Calculated properties

reaction [Au(C2H9N2)(OH)]⁺(aq) ⇌ [Au(C2H8N2)(OH)](aq) + H⁺(aq), ligand, in any protonation state: ethylenediamine / r2SCAN-D4/SMD//B3LYP-D4 with no outer waters and a literature proton hydration energy (remark: the same calculation in ωB97M-V/SMD missed its lab check; the method's mean absolute error on like measurements is 4.0 log units) / −log Ka at 25 °C 8.1
reaction [Cr(C3H3O4)(H2O)4]²⁺ ⇌ [Cr(C3H2O4)(H2O)4]⁺ + H⁺ in aqueous solution, ligand, in any protonation state: malonate / ωB97M-V/SMD//B3LYP-D4 with no outer waters and a literature proton hydration energy (remark: this method missed its lab check; the method's mean absolute error on like measurements is 4.1 log units) / −log Ka at 25 °C -7.4 / ΔG°_rxn(25 °C) -42.1 kJ mol⁻¹
[Hf(C3H2O4)2(H2O)3] = [Hf(C3H2O4)2(OH)(H2O)2]⁻ + H⁺ in aqueous solution, ligand, in any protonation state: malonate / LC-ωPBE-D3(BJ)/SMD//B3LYP-D4 with no outer waters and a literature proton hydration energy (remark: the same calculation in ωB97M-V/SMD missed its lab check; the method's mean absolute error on like measurements is 4.1 log units) / −log Ka at 25 °C 1.5
H⁺ release from [CeCl2(H2O)6]²⁺ yielding [CeCl2(OH)(H2O)4]⁺ + H2O in water / ωB97M-V/SMD//B3LYP-D4 with no outer waters and a literature proton hydration energy (remark: this method missed its lab check; the method's mean absolute error on like measurements is 4.1 log units) / −log Ka at 25 °C -7.3 / ΔG°_rxn(25 °C) -41.6 kJ mol⁻¹
reaction [Ta(HPO4)(OH)4(H2O)]⁻(aq) ⇌ [TaO(HPO4)(OH)3(H2O)]²⁻(aq) + H⁺(aq), ligand, in any protonation state: phosphate / ωB97M-V/C-PCM//B3LYP-D4 with no outer waters and a literature proton hydration energy (remark: the same calculation in ωB97M-V/SMD missed its lab check) / −log Ka at 25 °C 7.2
reaction [Zr(C4H3O6)(OH)(H2O)4](aq) ⇌ [Zr(C4H3O6)(OH)2(H2O)2]⁻(aq) + H2O + H⁺(aq), ligand, in any protonation state: L-tartrate / PBE0-D3(BJ)/SMD//B3LYP-D4 with 12 explicit outer waters (remark: the same calculation in ωB97M-V/SMD missed its lab check; the method's mean absolute error on like measurements is 2.2 log units) / −log Ka at 25 °C 1.3
[Zn(C2H6O7P2)(H2O)4] = [Zn(C2H5O7P2)(H2O)4]⁻ + H⁺ in aqueous solution, ligand, in any protonation state: 1-hydroxyethane-1,1-diphosphonate / PBE0-D3(BJ)/SMD//B3LYP-D4 with no outer waters and a literature proton hydration energy (remark: the same calculation in ωB97M-V/SMD missed its lab check; the method's mean absolute error on like measurements is 4.1 log units) / −log Ka at 25 °C 7.4
reaction [Ru(C5H7O2)(H2O)4]⁺(aq) ⇌ [Ru(C5H7O2)(OH)(H2O)3](aq) + H⁺(aq), ligand, in any protonation state: acetylacetonate / LC-ωPBE-D3(BJ)/SMD//B3LYP-D4 with no outer waters and a literature proton hydration energy (remark: the same calculation in ωB97M-V/SMD missed its lab check; the method's mean absolute error on like measurements is 4.1 log units; a structure keeps a stray imaginary mode) / −log Ka at 25 °C 14.1
reaction [Cd(C2H7NO)(H2O)4]²⁺ + H2O = [Cd(C2H7NO)(OH)(H2O)4]⁺ + H⁺ in water, ligand, in any protonation state: ethanolamine / PBE0-D3(BJ)/SMD//B3LYP-D4 with no outer waters and a literature proton hydration energy (remark: the same calculation in ωB97M-V/SMD missed its lab check; the method's mean absolute error on like measurements is 4.1 log units) / −log Ka at 25 °C 12.7
H⁺ release from [Co(C3H3O4)(H2O)5]²⁺ yielding [Co(C3H2O4)(H2O)4]⁺ + H2O in water, ligand, in any protonation state: malonate / ωB97M-V/C-PCM//B3LYP-D4 with no outer waters and a literature proton hydration energy (remark: the same calculation in ωB97M-V/SMD missed its lab check) / −log Ka at 25 °C -9.6
the aqueous equilibrium [Pt(C2H7NO)(H2O)2]²⁺ ⇌ [Pt(C2H6NO)(H2O)2]⁺ + H⁺, ligand, in any protonation state: ethanolamine / LC-ωPBE-D3(BJ)/SMD//B3LYP-D4 with no outer waters and a literature proton hydration energy (remark: the same calculation in ωB97M-V/SMD missed its lab check; the method's mean absolute error on like measurements is 4.1 log units) / −log Ka at 25 °C 1.4
the aqueous equilibrium [Ag(SO4)(H2O)3]⁻ ⇌ [Ag(SO4)(OH)]²⁻ + 2 H2O + H⁺, ligand, in any protonation state: sulfate / LC-ωPBE-D3(BJ)/SMD//B3LYP-D4 with no outer waters and a literature proton hydration energy (remark: the same calculation in ωB97M-V/SMD missed its lab check; the method's mean absolute error on like measurements is 4.1 log units; a structure keeps a stray imaginary mode) / −log Ka at 25 °C 12.3
reaction of [Ba(C5H7O2)(H2O)7]⁺ with H2O in water to give [Ba(C5H7O2)(OH)(H2O)7] and H⁺, ligand, in any protonation state: acetylacetonate / r2SCAN-D4/SMD//B3LYP-D4 with no outer waters and a literature proton hydration energy (remark: the same calculation in ωB97M-V/SMD missed its lab check; the method's mean absolute error on like measurements is 4.0 log units) / −log Ka at 25 °C 14.2
the aqueous equilibrium [Sc(C2H5NO2)(OH)(H2O)4]²⁺ ⇌ [Sc(C2H4NO2)(OH)(H2O)4]⁺ + H⁺, ligand, in any protonation state: glycinate / PBE0-D3(BJ)/SMD//B3LYP-D4 with no outer waters and a literature proton hydration energy (remark: the same calculation in ωB97M-V/SMD missed its lab check; the method's mean absolute error on like measurements is 4.1 log units) / −log Ka at 25 °C 4.3
reaction [Au(C2H7NO)(H2O)]⁺(aq) ⇌ [Au(C2H7NO)(OH)](aq) + H⁺(aq), ligand, in any protonation state: ethanolamine / ωB97M-V/SMD//B3LYP-D4 with no outer waters and a literature proton hydration energy (remark: this method missed its lab check; the method's mean absolute error on like measurements is 4.1 log units) / −log Ka at 25 °C 3.7 / ΔG°_rxn(25 °C) 20.9 kJ mol⁻¹
the aqueous equilibrium [Ru(NO3)2(H2O)4]⁺ ⇌ [Ru(NO3)2(OH)(H2O)3] + H⁺, ligand, in any protonation state: nitrate / PBE0-D3(BJ)/SMD//B3LYP-D4 with 12 explicit outer waters (remark: the same calculation in ωB97M-V/SMD missed its lab check; the method's mean absolute error on like measurements is 2.2 log units) / −log Ka at 25 °C 1.1
reaction [TeO(C6H4O2)(OH)3]⁻(aq) ⇌ [TeO2(C6H4O2)(OH)2]²⁻(aq) + H⁺(aq), ligand, in any protonation state: catecholate / ωB97M-V/SMD//B3LYP-D4 with 12 explicit outer waters plus a DLPNO-CCSD(T) correction found without them (remark: the same calculation in ωB97M-V/SMD missed its lab check; the method's mean absolute error on like measurements is 1.9 log units) / −log Ka at 25 °C 9.7
the aqueous equilibrium [As(C6H4O2)(OH)] ⇌ [AsO(C6H4O2)]⁻ + H⁺, ligand, in any protonation state: catecholate / ωB97M-V/SMD//B3LYP-D4 with no outer waters and a literature proton hydration energy (remark: this method missed its lab check; the method's mean absolute error on like measurements is 4.1 log units) / −log Ka at 25 °C 10.3 / ΔG°_rxn(25 °C) 58.6 kJ mol⁻¹
dissociation of [Pd(C3H3O4)(H2O)3]⁺ into [Pd(C3H2O4)(H2O)2], H2O and H⁺ in water, ligand, in any protonation state: malonate / r2SCAN-D4/SMD//B3LYP-D4 with no outer waters and a literature proton hydration energy (remark: the same calculation in ωB97M-V/SMD missed its lab check; the method's mean absolute error on like measurements is 4.0 log units) / −log Ka at 25 °C -4.0
H⁺ release from [Cu(C3H4N2)2(H2O)4]²⁺ yielding [Cu(C3H4N2)2(OH)(H2O)2]⁺ + H2O in water, ligand, in any protonation state: imidazole / ωB97M-V/SMD//B3LYP-D4 with no outer waters and a literature proton hydration energy (remark: this method missed its lab check; the method's mean absolute error on like measurements is 4.1 log units) / −log Ka at 25 °C 5.2 / ΔG°_rxn(25 °C) 29.7 kJ mol⁻¹
reaction [Sc(C2O4)(H2O)5]⁺(aq) ⇌ [Sc(C2O4)(OH)(H2O)4](aq) + H⁺(aq), ligand, in any protonation state: oxalate / r2SCAN-D4/SMD//B3LYP-D4 with 12 explicit outer waters (remark: the same calculation in ωB97M-V/SMD missed its lab check; the method's mean absolute error on like measurements is 2.6 log units) / −log Ka at 25 °C 6.1
reaction [Sn(C2H4NO2)(H2O)2]⁺(aq) ⇌ [Sn(C2H4NO2)(OH)(H2O)](aq) + H⁺(aq), ligand, in any protonation state: glycinate / PBE0-D3(BJ)/SMD//B3LYP-D4 with 12 explicit outer waters (remark: the same calculation in ωB97M-V/SMD missed its lab check; the method's mean absolute error on like measurements is 2.2 log units) / −log Ka at 25 °C 1.7
[MoO2(C3H3O4)2(H2O)] = [MoO2(C3H2O4)(C3H3O4)(H2O)]⁻ + H⁺ in aqueous solution, ligand, in any protonation state: malonate / PBE0-D3(BJ)/SMD//B3LYP-D4 with no outer waters and a literature proton hydration energy (remark: the same calculation in ωB97M-V/SMD missed its lab check; the method's mean absolute error on like measurements is 4.1 log units) / −log Ka at 25 °C -3.1
the aqueous equilibrium [Co(C3H4N2)2(H2O)4]²⁺ ⇌ [Co(C3H4N2)2(OH)(H2O)2]⁺ + H2O + H⁺, ligand, in any protonation state: imidazole / r2SCAN-D4/SMD//B3LYP-D4 with 12 explicit outer waters (remark: the same calculation in ωB97M-V/SMD missed its lab check; the method's mean absolute error on like measurements is 2.6 log units) / −log Ka at 25 °C 5.8
aqueous-phase deprotonation [Hg(C3H4N2)(H2O)5]²⁺ → [Hg(C3H4N2)(OH)(H2O)]⁺ + H⁺ + 3 H2O, ligand, in any protonation state: imidazole / ωB97M-V/SMD//B3LYP-D4 with no outer waters and a literature proton hydration energy (remark: this method missed its lab check; the method's mean absolute error on like measurements is 4.1 log units) / −log Ka at 25 °C -5.3 / ΔG°_rxn(25 °C) -30.2 kJ mol⁻¹
reaction [Ru(C10H12N2O8)(H2O)]⁻(aq) ⇌ [Ru(C10H12N2O8)(OH)]²⁻(aq) + H⁺(aq), ligand, in any protonation state: ethylenediaminetetraacetate / ωB97M-V/SMD//B3LYP-D4 with 12 explicit outer waters (remark: this method missed its lab check; the method's mean absolute error on like measurements is 1.6 log units; a structure keeps a stray imaginary mode) / −log Ka at 25 °C 6.1 / ΔG°_rxn(25 °C) 34.8 kJ mol⁻¹
reaction [Fe(C2H4NO2)(H2O)4]⁺(aq) ⇌ [Fe(C2H4NO2)(OH)(H2O)3](aq) + H⁺(aq), ligand, in any protonation state: glycinate / LC-ωPBE-D3(BJ)/SMD//B3LYP-D4 with no outer waters and a literature proton hydration energy (remark: the same calculation in ωB97M-V/SMD missed its lab check; the method's mean absolute error on like measurements is 4.1 log units) / −log Ka at 25 °C 11.9
conversion of aqueous [Sc(NH2OH)(H2O)6]³⁺ into [Sc(NH2O)(H2O)5]²⁺, H2O and H⁺, ligand, in any protonation state: hydroxylamine / LC-ωPBE-D3(BJ)/SMD//B3LYP-D4 with no outer waters and a literature proton hydration energy (remark: the same calculation in ωB97M-V/SMD missed its lab check; the method's mean absolute error on like measurements is 4.1 log units) / −log Ka at 25 °C -2.1
the aqueous equilibrium [Y(C6H5O2)(H2O)6]²⁺ + H2O ⇌ [Y(C6H4O2)(H2O)7]⁺ + H⁺, ligand, in any protonation state: catecholate / ωB97M-V/SMD//B3LYP-D4 with no outer waters and a literature proton hydration energy (remark: this method missed its lab check; the method's mean absolute error on like measurements is 4.1 log units) / −log Ka at 25 °C 7.1 / ΔG°_rxn(25 °C) 40.3 kJ mol⁻¹
H⁺ release from [Bi(C2H7O7P2)(H2O)7]²⁺ yielding [Bi(C2H6O7P2)(H2O)6]⁺ + H2O in water, ligand, in any protonation state: 1-hydroxyethane-1,1-diphosphonate / ωB97M-V/C-PCM//B3LYP-D4 with no outer waters and a literature proton hydration energy (remark: the same calculation in ωB97M-V/SMD missed its lab check) / −log Ka at 25 °C -8.5
the aqueous equilibrium [Hg(C2H3N3)(H2O)5]²⁺ ⇌ [Hg(C2H3N3)(OH)(H2O)]⁺ + 3 H2O + H⁺, ligand, in any protonation state: 1,2,4-triazole / LC-ωPBE-D3(BJ)/SMD//B3LYP-D4 with no outer waters and a literature proton hydration energy (remark: the same calculation in ωB97M-V/SMD missed its lab check; the method's mean absolute error on like measurements is 4.1 log units) / −log Ka at 25 °C -5.7
[As(C3H3O4)(OH)2] = [As(C3H2O4)(OH)2]⁻ + H⁺ in aqueous solution, ligand, in any protonation state: malonate / PBE0-D3(BJ)/SMD//B3LYP-D4 with 12 explicit outer waters (remark: the same calculation in ωB97M-V/SMD missed its lab check; the method's mean absolute error on like measurements is 2.2 log units) / −log Ka at 25 °C 0.9